DFT results

Within RPBE on rescaled PBEsol geometries, the B step (close-packed, with a triangular microfacet) on the Ti-ended (111) surface of TiN [Fm-3m] (unreconstructed, one layer high, from the vicinal (332) surface with terraces 13.8 Å wide, lowest-energy edge termination in PBEsol at midway chemical potentials, whose least coordinated atom is Ti with 3 neighbours, with 0.67 more N atoms per period than the crystal and its terraces would have) (remark: such dipoles came out smaller than the few measured ones) is found to have a step dipole moment per period (positive if it lowers the work function) of 0.417 D.